{"formula": "B in a void of the film (site 1, with 2 Co as neighbours) at a contact of amorphous Co0.50Si0.50 on Si, sample 4", "xc": "a tunnelling model on r²SCAN (VASP, relaxed)", "log10 of the contact resistivity in Ω cm²": -9.18}
{"formula": "Sb_i in the a-Zr₀.₅₀Si₀.₅₀ layer of a contact to Si (site 2, coordination 4 Zr + 5 Si, sample 2)", "xc": "a tunnelling model on r²SCAN (VASP, relaxed)", "log10 of the contact resistivity in Ω cm²": -9.14}
{"formula": "wide model 3 of the a-Ti₀.₅₀(Si,Ge)0.50/Si₀.₅Ge₀.₅ interface with Ga_Ge in plane 5 (site 5, first shell of 3 Ge and 1 Si)", "xc": "a tunnelling model on HSE06 with spin–orbit coupling", "log10 of the contact resistivity in Ω cm²": -9.15}
{"formula": "wide sample 1 of the Si/amorphous Ti₀.₅₀Si₀.₅₀ interface with As in place of Si at site 7 of layer 2 (surrounded by 2 Ti and 4 Si)", "xc": "a tunnelling model on HSE06 with spin–orbit coupling", "log10 of the contact resistivity in Ω cm²": -9.34}
{"formula": "P for Si in the film (site 1, with 1 Ni and 3 Si as neighbours) at a contact of amorphous Ni0.50Si0.50 on Si, sample 3", "xc": "a tunnelling model on r²SCAN (VASP, relaxed)", "log10 of the contact resistivity in Ω cm²": -8.89}
{"formula": "wide sample 6 of the Si/amorphous Ti₀.₅₀Si₀.₅₀ interface with P in place of Si at site 5 of layer 1 (surrounded by 1 Ti and 4 Si)", "xc": "a tunnelling model on HSE06 with spin–orbit coupling", "log10 of the contact resistivity in Ω cm²": -9.06}
{"formula": "As_Si at the a-Y₀.₃₃Si₀.₆₇/Si contact (plane 3, site 3, 4 Si neighbours, sample 4)", "xc": "a tunnelling model on HSE06 (VASP, unrelaxed)", "log10 of the contact resistivity in Ω cm²": -9.45}
{"formula": "substitutional Ga on Si site 3 (2 Ti and 4 Si neighbors) in layer 1 of the a-Ti₀.₃₃Si₀.₆₇/Si interface (sample 2)", "xc": "a tunnelling model on HSE06 with spin–orbit coupling", "log10 of the contact resistivity in Ω cm²": -8.85}
{"formula": "Sb for Si in the film (site 10, with 4 Ti and 3 Si as neighbours) at a contact of amorphous Ti0.50Si0.50 on Si, wide sample 10", "xc": "a tunnelling model on HSE06 with spin–orbit coupling", "log10 of the contact resistivity in Ω cm²": -9.01}
{"formula": "B_Ge at the a-Ti₀.₆₂(Si,Ge)0.38/Si₀.₅Ge₀.₅ contact (plane 2, site 3, 2 Ge + 2 Si neighbours, sample 1)", "xc": "a tunnelling model on HSE06 with spin–orbit coupling", "log10 of the contact resistivity in Ω cm²": -9.20}
{"formula": "In for Si in the film (site 4, with 6 Ti and 2 Si as neighbours) at a contact of amorphous Ti0.50Si0.50 on Si, sample 15", "xc": "a tunnelling model on HSE06 with spin–orbit coupling", "log10 of the contact resistivity in Ω cm²": -8.39}
{"formula": "S_Si at the a-Ti₀.₅₀Si₀.₅₀/Si contact (plane 2, site 1, 4 Si neighbours, sample 23)", "xc": "a tunnelling model on r²SCAN (VASP, relaxed)", "log10 of the contact resistivity in Ω cm²": -9.42}
{"formula": "Sb_Si at the a-Co₀.₅₀Si₀.₅₀/Si contact (plane 5, site 1, 4 Si neighbours, sample 2)", "xc": "a tunnelling model on HSE06 (VASP, unrelaxed)", "log10 of the contact resistivity in Ω cm²": -9.38}
{"formula": "Al-doped a-Ti₀.₃₃(Si,Ge)0.67/Si₀.₅Ge₀.₅ contact sample 4 (dopant on Si site 1, plane 5, coordination: 1 Ge + 3 Si)", "xc": "a tunnelling model on r²SCAN (our DFT code, on VASP's structure, k points: 4)", "log10 of the contact resistivity in Ω cm²": -9.43}
{"formula": "P substituting for Ge in layer 1 at the interface of amorphous Ti₀.₅₀(Si,Ge)0.50 on Si₀.₅Ge₀.₅ (site 4, 2 Ti and 4 Ge neighbors, sample 3)", "xc": "a tunnelling model on r²SCAN (VASP, relaxed)", "log10 of the contact resistivity in Ω cm²": -9.03}
{"formula": "Se_Si at the a-Ti₀.₅₀Si₀.₅₀/Si contact (plane 5, site 8, 4 Si neighbours, wide sample 1)", "xc": "a tunnelling model on r²SCAN (VASP, relaxed)", "log10 of the contact resistivity in Ω cm²": -9.49}
{"formula": "S dopant occupying void site 3, surrounded by 3 Ti, 1 Ge and 3 Si atoms, in the film of amorphous-Ti₀.₅₀(Si,Ge)0.50-on-Si₀.₅Ge₀.₅ contact sample 10", "xc": "a tunnelling model on HSE06 with spin–orbit coupling", "log10 of the contact resistivity in Ω cm²": -9.01}
{"formula": "substitutional In on Si site 1 (1 Hf and 4 Si neighbors) in layer 2 of the a-Hf₀.₅₀Si₀.₅₀/Si interface (sample 3)", "xc": "a tunnelling model on r²SCAN (VASP, relaxed, spin orbit: False)", "log10 of the contact resistivity in Ω cm²": -8.84}
{"formula": "B for Si in plane 3 (site 1, with 4 Si as neighbours) at a contact of amorphous Ni0.50Si0.50 on Si, sample 1", "xc": "a tunnelling model on HSE06 with spin–orbit coupling", "log10 of the contact resistivity in Ω cm²": -9.26}
{"formula": "substitutional Sn atom on Ge site 4 of atomic plane 1, coordinated by 2 Ti and 2 Si, in wide sample 5 of an amorphous Ti₀.₅₀(Si,Ge)0.50 contact to Si₀.₅Ge₀.₅", "xc": "a tunnelling model on r²SCAN (our DFT code, on VASP's structure)", "log10 of the contact resistivity in Ω cm²": -8.86}
{"formula": "Ga_Si at the a-Co₀.₅₀Si₀.₅₀/Si contact (plane 4, site 2, 4 Si neighbours, sample 2)", "xc": "a tunnelling model on r²SCAN (our DFT code, unrelaxed, k points: 4)", "log10 of the contact resistivity in Ω cm²": -9.41}
{"formula": "B_Si at the a-Zr₀.₅₀Si₀.₅₀/Si contact (plane 3, site 3, 4 Si neighbours, sample 1)", "xc": "a tunnelling model on r²SCAN (VASP, relaxed, force limit: 0.01)", "log10 of the contact resistivity in Ω cm²": -9.32}
{"formula": "As-for-Ge substitution in the amorphous layer of the Ti₀.₅₀(Si,Ge)0.50/Si₀.₅Ge₀.₅ junction (wide sample 3, site 17, local environment: 5 Ti, 1 Ge, 3 Si)", "xc": "a tunnelling model on HSE06 with spin–orbit coupling (our DFT code)", "log10 of the contact resistivity in Ω cm²": -8.84}
{"formula": "Sb-doped a-Ti₀.₅₀(Si,Ge)0.50/Si₀.₅Ge₀.₅ contact sample 16 (dopant on Si site 1, plane 3, coordination: 2 Ge + 2 Si)", "xc": "a tunnelling model on r²SCAN (VASP, relaxed)", "log10 of the contact resistivity in Ω cm²": -9.19}